First-principles data

Compound; Symmetry; Case; Theory; Remark; Result
Bi₂Ge₃O₉; P6₃/m; point defect As_{O} (next to 1 Ge), 1 in 18; r²SCAN+D3(BJ)-ATM; -; "cell spin magnetic moment 1 μB; maximum local spin moment 0.386 μB"
Ca3V2O8; C2/m; Hf substituting for V, 1 in 8; AK13; -; "cell spin magnetic moment 1 μB; maximum local spin moment 0.672 μB"
GaAlS₃; R32; point defect Sb_{S} (site 1 of 2), 1 in 24; DFT (PBEsol); -; "cell spin magnetic moment 1 μB; maximum local spin moment 0.212 μB"
TiGeSe₆; P1̄; point defect Y_{Ti}, 1 in 4; r²SCAN+D3(BJ)-ATM; -; "cell spin magnetic moment 0.995 μB; maximum local spin moment 0.158 μB"
CdInGaO₄; Cm; point defect Ag_{Cd}, 1 in 4; r²SCAN+D4; -; "cell spin magnetic moment 1 μB; maximum local spin moment 0.462 μB"
alpha-WO₃; P4/ncc; point defect Ni_{W}, 25% Ni; DFT (r2SCAN); -; "cell spin magnetic moment 2 μB; maximum local spin moment 0.994 μB"
huntite-type YbAl₃B₄O₁₂; -; neutral point defect V_{Al}, 40-atom cell; TASK; "4f levels left out; 4f moments left out"; "cell spin magnetic moment 2.993 μB; maximum local spin moment 0.413 μB"
CaO4Cl2; -; neutral Ca vacancy in a sheet, 28-atom cell; DFT-LDA; -; "cell spin magnetic moment 2 μB; maximum local spin moment 0.078 μB"
SrB₂S₄; P2/m; point defect As_{S} (site 1 of 2), 1 in 16; DFT-LDA; -; "cell spin magnetic moment 1 μB; maximum local spin moment 0.556 μB"
ZrTiSnS6; P3m1; Ta substituting for Ti, 1 in 4; rVV10; doubtful; cell spin magnetic moment 1 μB
γ2-Mn₅Al₈; R3m; point defect Na_{Mn} (next to 3 Al and 9 Mn), 1 in 10; DFT (r2SCAN); doubtful; cell spin magnetic moment 26.3 μB
NaAg₂BiBr₆; R3; point defect Pt_{Na}, 1 in 4; DD-r²SCANH; doubtful; cell spin magnetic moment 1 μB
CuMn₂InSe₄; I4̄2m; neutral point defect Mn_{Se}, 32-atom cell; DFT (PBEsol); doubtful: the moment doesn't fit the electron count, so bands are partly filled on this k-mesh; "cell spin magnetic moment 4.334 μB; maximum local spin moment 4.071 μB"
geikielite (MgTiO₃); R3̄; point defect Ag_{Ti}, 1 in 8; PBEsol+SOC; -; "cell spin magnetic moment 0.998 μB; maximum local spin moment 0.318 μB; highest atom-resolved orbital moment m_L in absolute value 0.035 μB"
wolframite-type ScNbO4; P2/c; Re substituting for Nb, 25% Re; DFT-LDA; -; "cell spin magnetic moment 2.002 μB; maximum local spin moment 1.393 μB"
Cd₂HgS₂Se; Imm2; point defect As_{Se}, 1 in 5; DFT-LDA; doubtful: the moment doesn't fit the electron count, so bands are partly filled on this k-mesh; "cell spin magnetic moment 0.674 μB; maximum local spin moment 0.203 μB"